Computed values

Au3 Ga4 Sn1 Sr2 (P$\bar{4}$m2) / r²SCAN / Sr 4d PDOS at E$_{F}$ (states/eV/Sr atom): 0.40 / Au 5d PDOS at E$_{F}$ (states/eV/Au atom): 0.089 / Ga 4s PDOS at E$_{F}$ (states/eV/Ga atom): 0.055 / Ga 4p PDOS at E$_{F}$ (states/eV/Ga atom): 0.42 / Sn 5s PDOS at E$_{F}$ (states/eV/Sn atom): 0.058 / Sn 5p PDOS at E$_{F}$ (states/eV/Sn atom): 0.24
C12H14B2F8N2 (P21/c) / r²SCAN+rVV10 / volume: 9 Å^3/atom